DFT results

## AsBaO6Rh (P312)
r2SCAN shifted to the HSE06 gap results
computed E_onset − Eg: 0.15 eV
direct absorption onset at α = 10 μm⁻¹: 1.93 eV
absorption coefficient at 589 nm from direct transitions: 8.2 per μm
ideal solar cell efficiency η (thickness L = 0.5 μm, direct absorption): 22.7 %

## AgCuF6Na (P42nm)
r2SCAN shifted to the HSE06 gap results
computed E_onset − Eg: 0.11 eV
direct absorption onset at α = 10 μm⁻¹: 2.79 eV
absorption coefficient at 589 nm from direct transitions: 0.00 per μm
ideal solar cell efficiency η (thickness L = 0.5 μm, direct absorption): 15.9 %

## BaGaHSn (P3m1)
r2SCAN shifted to the HSE06 gap results
computed E_onset − Eg: 0.03 eV
direct absorption onset at α = 10 μm⁻¹: 1.53 eV
absorption coefficient at 589 nm from direct transitions: 21 per μm
ideal solar cell efficiency η (thickness L = 0.5 μm, direct absorption): 25.4 %

## NaNp3O12Rb2 (R-3m)
r2SCAN shifted to the HSE06 gap+SOC results
computed E_onset − Eg: 0.21 eV
direct absorption onset at α = 10 μm⁻¹: 2.98 eV
absorption coefficient at 589 nm from direct transitions: 0.00 per μm
ideal solar cell efficiency η (thickness L = 0.5 μm, direct absorption): 11.7 %